At the r2SCAN level, TiCoIr$_{6}$ (Fm$\bar{3}$m) shows a mean atomic volume of 14 Å^3/atom.